Calculated properties

| compound | case | method | remark | (0/-2) charge-transition level measured from the valence-band top of bixbyite In2O3 [eV] |
|---|---|---|---|---|
| interstitially incorporated O close to where an amorphous Al2O3 film meets bixbyite-phase In2O3(001) | 2.7 Å into the amorphous Al2O3 from interface 2, bonded to 1 Al + 1 In + 1 O at charge +2, bonded to 3 Al at charge -2 | HISS | one site in one model; the defect moves or rebonds away from this site; not converged with the cell's size; its depth differs with its charge; the same calculation in HSE06 missed its lab check | 3.33 |